Calculated properties

## tetragonal Ti$_{2}$NbSi$_{2}$ (space group P4/mbm, tetragonal)
HISS results
density of states within about 0.4 eV of the Fermi level: 0.352 states/eV per atom

## orthorhombic Sr$_{3}$Sn$_{2}$O$_{7}$ (space group Cmcm, orthorhombic), Ca substituting for Sr (Ca$_\text{Sr}$) (8-fold site), site fraction 1/6
DFT-PBEsol results
theoretical widest gap near the Fermi level: 2.427 eV
theoretical gap between filled and empty levels: 2.427 eV

## cubic NaTl$_{2}$AlF$_{6}$ (space group Fm-3m, cubic), Zn substituting for Tl (Zn$_\text{Tl}$), site fraction 1/8
r2SCAN+D3(BJ) results
net spin moment of the cell: 1 μB
largest spin moment on one atom: 0.330 μB

## orthorhombic Mg$_{6}$Zn$_{2}$Se$_{5}$STe$_{2}$ (space group Fmm2, orthorhombic)
PBEsol+D3(BJ) results
remark: doubtful: it includes the strain energy of another functional's geometry
energy of mixing from Mg3ZnSe3Te and Mg3ZnS3Te in the Pmm2 structure: 0.249 meV/atom

## trigonal Y$_{2}$CI$_{2}$ (space group P-3m1, trigonal), neutral vacancy on the Y sublattice (V$_\text{Y}$), 45-atom supercell
r2SCAN+D3(BJ) results
remark: doubtful: differences from other cells or methods may come from unequal k-meshes, smearings or other settings
largest spin moment on one atom: 0.606 μB

## Zr8Ir3Rh3Co2 (space group Cm)
DFT-r2SCAN results
volume: 17.7 Å³ per atom

## Sn5As4P (space group I4/mmm)
PET-MAD-S 1.6 (machine-learned potential) results
remark: without LO-TO splitting
highest zone-center phonon: 217 cm⁻¹

## Sb2SSeTe, neutral Se-on-S antisite (site 2 of 2) in a sheet, calculated in a cell of 20 atoms
DFT-HSE06 results
ionization energy: 5.34 eV

## tetragonal W$_{4}$C$_{3}$ (space group I4/mmm, tetragonal), neutral vacancy on the W sublattice (V$_\text{W}$) (4-fold site), 35-atom supercell, C-rich conditions
DFT-PBEsol results
formation energy: 1.71 eV

## triclinic W$_{4}$Sn$_{2}$TeS$_{7}$Se$_{4}$ (space group P1, triclinic), distant pair
r2SCAN+rVV10 results
lattice constant a: 9.229 Å
lattice constant b: 9.478 Å
lattice constant c: 9.483 Å
shortest distance between the two Te atoms: 4.663 Å

## trigonal ordered CdS$_{0.375}$Se$_{0.625}$ (space group P3m1, trigonal), neutral vacancy on the Se sublattice (V$_\text{Se}$) (site 1 of 5), 48-atom supercell, referenced to the pure elements
DFT-HSE06 results
formation energy: 3.16 eV

## monoclinic GaAl$_{5}$P$_{3}$As$_{3}$ (space group Pm, monoclinic), neutral H interstitial (H$_\text{i}$), 24-atom supercell, referenced to the pure elements
SevenNet-l3i5 (machine-learned potential) results
formation energy: 0.62 eV

## orthorhombic Ga$_{2}$AlN$_{3}$ (space group C222$_{1}$, orthorhombic), neutral H interstitial (H$_\text{i}$), 48-atom supercell, referenced to the pure elements
rVV10 results
remark: doubtful: it includes the strain energy of another functional's geometry
formation energy: 3.29 eV

## Ba2IrNiZn6 (space group R-3m)
HISS results
theoretical band gap: 0.00 eV

## monoclinic NiS$_{6}$F$_{2}$ (space group C2/m, monoclinic)
rVV10 results
remark: not the ground state
lattice constant a: 8.408 Å
lattice constant b: 10.81 Å
lattice constant c: 3.535 Å

## tetragonal TaPt (101) (space group P4/mmm, tetragonal), thickness t = 4.6 Å
HSE12s results
work function: 4.73 eV

## monoclinic Hg$_{3}$ZrSe$_{2}$Br$_{6}$ (001) (space group P2$_{1}$/c, monoclinic), thickness t = 20.3 Å
DFT-r2SCAN results
surface energy: 0.26 J/m²

## hexagonal LaRh$_{6}$Sn$_{4}$ (space group P-6m2, hexagonal), Pt substituting for Rh (Pt$_\text{Rh}$) (12-fold site), site fraction 1/18
DFT-r2SCAN results
density of states within about 0.4 eV of the Fermi level: 0.451 states/eV per atom

## Ta$_{2}$AlC MAX phase, Co substituting for Ta (Co$_\text{Ta}$), site fraction 1/16
HSEsol results
density of states within about 0.4 eV of the Fermi level: 0.294 states/eV per atom

## SmCo2Ge2 (space group I4/mmm, No. 139), (1 0 1) slab, thickness t = 3.7 Å
PBEsol+SOC results
surface energy: 1.76 J/m²

## β-zirconium monosilicide (space group Cmcm, orthorhombic), Pt substituting for Si (Pt$_\text{Si}$), site fraction 1/12
DFT-r2SCAN results
density of states within about 0.4 eV of the Fermi level: 0.418 states/eV per atom

## monoclinic Nb$_{2}$NiGe$_{2}$ (100) (space group C2/m, monoclinic), thickness t = 12.8 Å
DFT-r2SCAN results
surface energy: 1.87 J/m²

## cubic CaGd$_{2}$O$_{4}$ (space group Fd-3m, cubic), neutral vacancy on the O sublattice (V$_\text{O}$), 28-atom supercell
DFT-PBEsol results
net spin moment of the cell: 56 μB
largest spin moment on one atom: 6.851 μB

## monoclinic AgH$_{3}$NBr (010) (space group P2$_{1}$/m, monoclinic), thickness t = 8.9 Å
DFT-PBEsol results
ionization energy: 5.21 eV